Computed values

crystal  symmetry  system  theory  remark  result
HfRuIrGa  F-43m  -  PBEsol+SOC  -  density of states within about 0.2 eV of the Fermi energy 0.095 states/eV per atom
LaPd2In  R-3m  -  TM  -  density of states within about 0.2 eV of the Fermi energy 0.550 states/eV per atom; mean magnitude of the group velocity on the Fermi surface 5.484 10⁵ m/s
In4N3P  Pm  -  r2SCAN  without LO-TO splitting  ω_max(Γ) 544 cm⁻¹
Ge2PtSe6  C2/m  -  r²SCAN+rVV10  -  cell volume per atom 22.7 Å³ per atom
GaAl3Sb3As  Pmm2  -1.5% (100) biaxial strain  SevenNet-l3i5 (machine-learned potential)  -  strain energy per atom 3.467 meV per atom; average in-plane normal stress (+ tensile, − compressive) -1.299 GPa
Mg2Zn3STe4  R3m  +1.5% biaxial (11-20) strain at constant perpendicular cell length  r2SCAN  -  frequency of the lowest Γ-point optical mode (negative values denote imaginary frequencies) 30.83 cm⁻¹; ε∞ (isotropic average) 6.372; polarization-averaged long-wavelength refractive index 2.524
Mg2PdO4  Cmmm  -  LDA  -  cell volume per atom 10.6 Å³ per atom
Mg4CuAg2  R-3m  -  PBEsol  -  stiffness matrix element C33 88.05 GPa; stiffness matrix element C44 22.07 GPa; νH 0.325; longitudinal acoustic velocity (polycrystalline average) 4.338 km/s; aggregate shear-wave velocity VS 2.208 km/s; elastic-constant Debye temperature TD 277.5 K
CrB-type YSi  Cmcm  -0.8% uniaxial strain along [100]  PBEsol  -  density of states within about 0.2 eV of the Fermi energy 0.542 states/eV per atom; mean magnitude of the group velocity on the Fermi surface 4.271 10⁵ m/s; strain energy per atom 0.635 meV per atom; uniaxial stress (tension positive) -1.141 GPa
SrBrI  P4/nmm  -  HSE06  doubtful: it includes the strain energy of another functional's geometry  enthalpy of formation -2.14 eV/atom
Na4ZnAs2  R-3m  -2.4% (0001) biaxial strain  r2SCAN  -  cell volume per atom 25.6 Å³ per atom
CsKAuSb  P21/m  -  rev-vdW-DF2  -  cell volume per atom 37.8 Å³ per atom